{"formula": "Al8Ni4Y", "sg": "I4/mmm, tetragonal", "xc": "PET-OMat-S (machine-learned potential)", "volume [Å^3/atom]": 14.4}
{"formula": "BaCaF4", "sg": "P4/mmm, tetragonal", "case": "+3% biaxial strain parallel to (001)", "xc": "WC", "m_e* [m_e]": 0.59}
{"formula": "GaInO6Y2", "sg": "P-6m2, hexagonal", "xc": "GGA-PBEsol", "single-crystal elastic constant C13 [GPa]": 127.0, "single-crystal elastic constant C33 [GPa]": 223.2, "single-crystal elastic constant C44 [GPa]": 79.76, "Voigt-Reuss-Hill Poisson ratio ν_VRH": 0.325, "longitudinal sound velocity v_l (polycrystalline) [km s⁻¹]": 6.561, "transverse wave speed c_T in a polycrystalline solid [km s⁻¹]": 3.338}
{"formula": "BiGa2LaO6", "sg": "P4/mmm, tetragonal", "xc": "GGA-PBE", "Voigt–Reuss–Hill shear modulus [GPa]": 92.11, "VRH-averaged elastic modulus E [GPa]": 234.6, "single-crystal elastic constant C11 [GPa]": 286.5, "single-crystal elastic constant C12 [GPa]": 115.9, "single-crystal elastic constant C13 [GPa]": 115.1}